DFT results

## monoclinic Ti₆C₅N (C2/m)
r2SCAN results
density of states N(E) averaged over approximately EF ± 0.4 eV: 0.181 states/eV per atom

## rhombohedral FrCrF₆ (R3̄m), spin-unpolarized
vdW-DF2 results
remark: doubtful: the average over energy may be far from the value at the Fermi level itself, and can even change the other way
density of states N(E) averaged over approximately EF ± 0.4 eV: 1.029 states/eV per atom

## monoclinic Ca₂PtRhSi₂ (P2₁/m)
AM05 results
density of states N(E) averaged over approximately EF ± 0.4 eV: 0.567 states/eV per atom

## WCo3 (R-3m), on the lattice of NbCo3
PBEsol results
density of states N(E) averaged over approximately EF ± 0.4 eV: 0.872 states/eV per atom
spin polarization around the Fermi energy: -6.99 %
maximum spin magnetic moment on a single atom: 0.357 μ_B